Simulation summary

We ran DD-PBE0 on HSE06 geometries on a substitutional Ag impurity in diamond cubic silicon in Fd-3m (charge -1, spin 1, about C3v symmetry, nucleus: Si with 4 Si at 2.35 to 2.36 Å, 3.85 Å from the atom with the most spin, mean of 6 alike) (remark: the ground state is unsure; the isotropic part lacks core polarization) and found that its isotropic hyperfine constant a(²⁹Si) is -5.24 MHz and its ²⁹Si dipolar hyperfine coupling T (A∥ = a_iso + 2T) is -1.74 MHz.